First-principles data

compound, case, theory, remark, result
α-quartz SiO2(0001) slab with a geminal hydroxyl coverage of 9.7 OH/nm², "ordered monolayer of the aminosilane C15H35NOSi (O-H* + R-SiMe2(NMe2) → O-SiMe2R* + HNMe2, R = 11-hydroxyundecyl), 2.44 molecules per square nanometre, with 2 in the computational cell", rev-vdW-DF2, -, number of gauche defects in the tails 1 per cell; mean number of adsorbate–substrate bonds 1 per molecule; average adsorbate–substrate bond length d(Si–O) 1.70 angstrom
clean Ru(0001), "ordered monolayer of the phosphonic acid C8H19O3P (R-PO(OH)2 → RPO3H* + ½ H2, R = octyl), 3.17 molecules per square nanometre, with 1 in the computational cell", rev-vdW-DF2, -, number of gauche defects in the tails 0 per cell; mean number of adsorbate–substrate bonds 3 per molecule; average adsorbate–substrate bond length d(O–Ru) 2.29 angstrom
clean TiN(100), "ordered monolayer of the phosphonic acid C8H19O3P (R-PO(OH)2 → RPO3H* + ½ H2, R = octyl), 3.74 molecules per square nanometre, with 1 in the computational cell", rev-vdW-DF2, -, number of gauche defects in the tails 0 per cell; mean number of adsorbate–substrate bonds 2 per molecule; average adsorbate–substrate bond length d(O–Ti) 2.07 angstrom
clean TiO2 anatase (101), "ordered monolayer of the carboxylic acid C9H18O2 (R-COOH → RCOO* + H*, R = octyl, H* on a surface anion), 2.58 molecules per square nanometre, with 1 in the computational cell", rev-vdW-DF2, -, number of gauche defects in the tails 0 per cell; mean number of adsorbate–substrate bonds 2 per molecule; average adsorbate–substrate bond length d(O–Ti) 2.07 angstrom
bare monoclinic HfO2(001), "ordered monolayer of the phosphonic acid C10H6F17O3P (R-PO(OH)2 → RPO3H* + H*, R = 1H,1H,2H,2H-perfluorodecyl, H* on a surface anion), 1.9 molecules per nm², 1 per cell", rev-vdW-DF2, "protons moved, so the layer isn't quite the equation's product; includes a rearrangement of the surface; the reference surface relaxed to a lower form", number of gauche defects in the tails 0 per cell; mean number of adsorbate–substrate bonds 4 per molecule; average adsorbate–substrate bond length d(O–Hf) 2.21 angstrom
clean Au(111), "ordered monolayer of the alkyne C20H38 (R-C≡CH → RCC* + ½ H2, R = octadecyl), 5.49 molecules per square nanometre, with 2 in the computational cell", rev-vdW-DF2, without the herringbone reconstruction, number of gauche defects in the tails 0 per cell; mean number of adsorbate–substrate bonds 2.5 per molecule; average adsorbate–substrate bond length d(C–Au) 2.24 angstrom
clean Cu(100), "ordered monolayer of the carboxylic acid C12H24O2 (R-COOH → RCOO* + ½ H2, R = undecyl), 4.51 molecules per square nanometre, with 2 in the computational cell", rev-vdW-DF2, -, number of gauche defects in the tails 0 per cell; mean number of adsorbate–substrate bonds 2.5 per molecule; average adsorbate–substrate bond length d(O–Cu) 2.03 angstrom
bare Pt(111), "ordered monolayer of the thiol C4H10S (R-SH → RS* + ½ H2, R = butyl), 5 molecules per nm², 1 per cell", rev-vdW-DF2, -, number of gauche defects in the tails 0 per cell; mean number of adsorbate–substrate bonds 2 per molecule; average adsorbate–substrate bond length d(S–Pt) 2.32 angstrom
"hydroxylated α-Al2O3(0001), with 15.3 bridging OH per nm²", "ordered monolayer of the aminosilane C14H16F17NSi (O-H* + R-SiMe2(NMe2) → O-SiMe2R* + HNMe2, R = 1H,1H,2H,2H-perfluorodecyl), 2.04 molecules per nm², 2 per cell", rev-vdW-DF2, -, number of gauche defects in the tails 0 per cell; mean number of adsorbate–substrate bonds 1 per molecule; average adsorbate–substrate bond length d(Si–O) 1.67 angstrom
bare (001)-oriented monoclinic WO3 surface, "ordered monolayer of the alcohol C12H26O (R-OH → RO* + H*, R = dodecyl, H* on a surface anion), 3.69 molecules per square nanometre, with 2 in the computational cell", rev-vdW-DF2, "protons moved, so the layer isn't quite the equation's product", number of gauche defects in the tails 0 per cell; mean number of adsorbate–substrate bonds 1 per molecule; average adsorbate–substrate bond length d(O–W) 2.27 angstrom
bare Mo(110), "ordered monolayer of the carboxylic acid C13H26O2 (R-COOH → RCOO* + ½ H2, R = dodecyl), 4.09 molecules per nm², 2 per cell", rev-vdW-DF2, "a carboxylate has bent over, and binds through its carbon too", number of gauche defects in the tails 0 per cell; mean number of adsorbate–substrate bonds 6 per molecule; average adsorbate–substrate bond length d(O–Mo) 2.18 angstrom; average adsorbate–substrate bond length d(C–Mo) 2.43 angstrom
clean W(110), "ordered monolayer of the thiol C6H5F9S (R-SH → RS* + ½ H2, R = 1H,1H,2H,2H-perfluorohexyl), 2.83 molecules per square nanometre, with 1 in the computational cell", rev-vdW-DF2, -, number of gauche defects in the tails 0 per cell; mean number of adsorbate–substrate bonds 3 per molecule; average adsorbate–substrate bond length d(S–W) 2.44 angstrom
"H–Ge(100)-2×1 (two H per dimer, one on each Ge)", "ordered monolayer of the alkene C10H20 (Ge-H* + R-CH=CH2 → Ge-CH2CH2R*, R = octyl), 3.13 molecules per square nanometre, with 1 in the computational cell", rev-vdW-DF2, -, number of gauche defects in the tails 0 per cell; mean number of adsorbate–substrate bonds 1 per molecule; C(molecule)–Ge(surface) bond length 2.01 angstrom
bare wurtzite ZnO(10-10), "ordered monolayer of the phosphonic acid C12H27O3P (R-PO(OH)2 → RPO3H* + H*, R = dodecyl, H* on a surface anion), 3.98 molecules per nm², 2 per cell", rev-vdW-DF2, "a proton has passed between the heads, so the equation gives their average form", number of gauche defects in the tails 0 per cell; mean number of adsorbate–substrate bonds 1.5 per molecule; average adsorbate–substrate bond length d(O–Zn) 1.94 angstrom
β-Si3N4(0001) surface with 6.0 OH/nm² and 6.0 NH/nm², "ordered monolayer of the aminosilane C14H16F17NSi (O-H* + R-SiMe2(NMe2) → O-SiMe2R* + HNMe2, R = 1H,1H,2H,2H-perfluorodecyl), 2 molecules per square nanometre, with 1 in the computational cell", rev-vdW-DF2, -, number of gauche defects in the tails 0 per cell; mean number of adsorbate–substrate bonds 1 per molecule; Si(molecule)–O(surface) bond length 1.68 angstrom
Si(111) with a full monolayer of atomic H in atop positions, "ordered monolayer of the alkene C10H20 (Si-H* + R-CH=CH2 → Si-CH2CH2R*, R = octyl), 3.91 molecules per square nanometre, with 2 in the computational cell", rev-vdW-DF2, -, number of gauche defects in the tails 0 per cell; mean number of adsorbate–substrate bonds 1 per molecule; average adsorbate–substrate bond length d(C–Si) 1.91 angstrom